First-principles data

2H-phase MoS2 (P63/mmc) with 6.25% substitution of Cl for S (dopant density 2.3×10²¹ cm⁻³), bulk vdW solid, neutral dopant array, undoped-host lattice parameters from r2SCAN+rVV10, site point group 3m, SOC off by LAK on r2SCAN+rVV10 geometries (remark: not checked against measurements; another form is close in energy, and other methods may prefer it; its carriers are neither clearly free nor bound; the conduction band edge is ill-defined) => shift on doping of the fourth-lowest level into which the conduction band edge splits (majority spin) 0.085 eV, spectral weight of the fourth-lowest level into which the conduction band edge splits (majority spin) 15 %, shift on doping of the fifth-lowest level into which the conduction band edge splits (majority spin) 0.347 eV, spectral weight of the fifth-lowest level into which the conduction band edge splits (majority spin) 7 %
α-cristobalite SiO2(101) with 4.9 OCH3 per nm², etch step (*O)3Si(OCH3) + HF(g) + NH3(g) → (*O)2SiF(OCH3) + *OH + NH3(g) (HF breaking the Si-O back bond, with NH3 as the proton's relay), 1.63 nm² cell by rev-vdW-DF2//r2SCAN+rVV10 (remark: not checked against measurements) => combined adsorption energy E_ads of both molecules in the pre-reaction complex (negative if favourable) -1.07 eV, ΔE_rxn with reactants and products at infinite separation 0.48 eV, energy of the separated products relative to the separated reactants for the best site found -0.34 eV, E(adsorbed products) − E(separated reactants) -0.08 eV
the reactant complex of the gas-phase abstraction RuH2(PF3)4 + Cl → RuH(PF3)4 + HCl, doublet by PW6B95-D3(BJ)//ωB97X-D3(BJ) (remark: not checked against measurements) => ΔH(298 K) relative to separated reactants -60.5 kJ mol⁻¹
rutile SnO2, fluorine at the oxygen position paired with gallium at the tin position, charge +1, spin 1/2, about Cs symmetry, nucleus: F with 2 Sn at 2.14 to 2.15 Å and 1 Ga at 2.36 Å, part of the defect, 3.17 Å from the atom with the most spin by PBEsol on HSE06 geometries => Voronoi atomic spin population ρ 0.000 electrons
NiSi [No. 62], vacancy-assisted platinum migration, initial Pt substitution on the Si sublattice with an Si vacancy, most stable pair places Pt on a Ni site, setting b < a < c, chemical-potential bounds set by the pure elements or zero vacancy formation energy, no other compounds considered by RPBE on r2SCAN geometries (remark: the same calculation in r2SCAN missed its lab check; may not be converged with the cell's size; diffusion in real samples may be far faster) => diffusion activation energy at the equilibrium vacancy concentration under Ni-rich conditions 1.61 eV, diffusion activation energy at the equilibrium vacancy concentration under Si-rich conditions 2.54 eV
intermediate of the gas-phase ligand exchange Co(acac)2 + SiH2I2 → Co(acac)I + SiH2IOC(CH3)(CHC(CH3)(O)), quartet, with both the old and the new bonds; acac: acetylacetonate by PBE0-D3(BJ)//ωB97X-D3(BJ) (remark: not checked against measurements) => ΔH(298 K) relative to separated reactants 2.5 kJ mol⁻¹
gaseous ZrCl3(dmae), name: trichloro(2-dimethylaminoethoxo)zirconium by B2GP-PLYP-D3(BJ)//ωB97X-D3(BJ) (remark: not checked against measurements) => vertical IE 10.37 eV, adiabatic ionization potential with rearrangement of the cation 8.45 eV, E(neutral) − E(anion) with both at the neutral equilibrium geometry 0.11 eV, adiabatic EA 0.69 eV, vertical detachment energy of the anion 1.17 eV
rearranged form of fluorinated wurtzite ZnO(10-10), with F, recoil ejection of F from the surface, kick 25° from the outward normal at a random open azimuth to the F atom, which has 2 F-Zn bonds to the surface and is outermost, 1.34 nm² cell at 0 K by r²SCAN (remark: not checked against measurements) => energy to remove a neutral F atom to infinity without relaxation 5.56 eV
F_O in amorphous In-Zn oxide (In:Zn = 1:1), O site originally coordinated by two Zn at 1.87 and 1.95 Å and one In at 2.03 Å by HSE06 (remark: a learned potential made the glass; not checked against measurements; one site in one model) => Fermi level, counted upwards from the conduction band minimum, at which the ion takes two electrons and parts into a neutral O vacancy and a distant ion (charge +1) 0.28 eV
step MoO* → Mo* + O* on the Si-terminated Mo3Si(110) surface with a Si precoverage of 14.8 nm⁻², slab area 1.35 × 10⁻¹⁴ cm² per cell by RPBE//rev-vdW-DF2 (remark: the surface itself rearranges; an adsorbed state may be short-lived; the layer has a lower arrangement that the search missed; the barrier may be too high, as the path starts above the reactants' lowest state; the saddle has no imaginary mode on a rigid slab; a lower path, on which other bonds change too, may exist) => reaction barrier measured from the adsorbed reactant 0.71 eV
elementary step CH2CCH(CH2)O* + O* → CH2CH(O)CCH* + OH* on Ir(100) by non-spin-polarized r2SCAN+rVV10//rev-vdW-DF2 (remark: the same calculation in rev-vdW-DF2 missed its lab check; these minima needn't be the lowest) => forward energy barrier measured from the nearest reactant-side minimum along the reaction path 0.710 eV, barrier of the reverse reaction from the nearest minimum on the product side of the transition state 0.215 eV
Si2CN4 [No. 41], niobium at the carbon position by HSE06 (remark: less sure for a partly filled d or f shell; the host's gap may be too narrow; this method missed its lab check) => charge-state transition level (2+/1+) referenced to the VBM 0.39 eV, charge-state transition level (2+/1+) under the CBM 5.40 eV, charge-state transition level (1+/1-) referenced to the VBM 3.29 eV, charge-state transition level (1+/1-) under the CBM 2.49 eV